First-principles data

Compound; Case; Theory; Remark; log10 of the rate constant from the adsorbed state in s⁻¹ at 250 °C
amorphous SiO2 with 4.1 OH per nm²; "reaction O-H* + RuO4 → O-RuO3(OH)* at a full inhibitor layer of pivalic acid (bound by tBuCOOH + OH* → C5H9O2* + H2O; 2.8 per nm²), 1.45 nm² cell, gas at 10 Pa"; transition-state theory on HSE06-D3(BJ)//r²SCAN+rVV10; "not checked against measurements; one patch of a glass that a learned potential made; the slab has a lower form; with estimated vibrations"; -4.0
amorphous Si₃N₄ with 4.3×10¹⁴ cm⁻² NH₂ and 4.3×10¹⁴ cm⁻² NH; reaction N-H* + AlHMe2 → N-AlHMe* + CH4 (AlHMe2 = hydridodimethylaluminium), 1.16 nm² slab cell, gas phase at 10 Pa; transition-state theory on ωB97M-V//r²SCAN+rVV10; "r2SCAN+rVV10 missed its lab check on sticking probabilities; a higher saddle may lie on the way; its edge-sharing tetrahedra may be unusually reactive; one patch of a glass that a learned potential made; the slab has a lower form; with estimated vibrations"; 0.6